DFT results

ZnIn2 (I4/mcm); WC (remark: without LO-TO splitting); ω$_{max}$(Γ) 191 cm⁻¹
Sc2InN3 (P2/m); r2SCAN meta-GGA (remark: without LO-TO splitting); ω$_{max}$(Γ) 638 cm⁻¹
SnCd5Se5Te (P3m1); PET-OMat-S (machine-learned potential) (remark: without LO-TO splitting); ω$_{max}$(Γ) 150 cm⁻¹
Cd$_{2}$Si$_{2}$PSbAs$_{2}$ (C2), -1% uniaxial strain along [010]; HSE06 hybrid DFT (remark: without LO-TO splitting); ω$_{max}$(Γ) 459 cm⁻¹
Hg$_{2}$Mg$_{2}$STe$_{2}$Se (Amm2); PET-OMat-S (machine-learned potential) (remark: without LO-TO splitting); ω$_{max}$(Γ) 296 cm⁻¹
GePb$_{5}$C$_{2}$ (R3m); r2SCAN meta-GGA (remark: without LO-TO splitting); ω$_{max}$(Γ) 654 cm⁻¹
Sr$_{2}$TeI$_{2}$ (P-3m1); rVV10 (remark: without LO-TO splitting); ω$_{max}$(Γ) 149 cm⁻¹
LaAgO$_{3}$ (R-3c), on the lattice of LaCuO3; SevenNet-l3i5 (machine-learned potential) (remark: without LO-TO splitting); ω$_{max}$(Γ) 748 cm⁻¹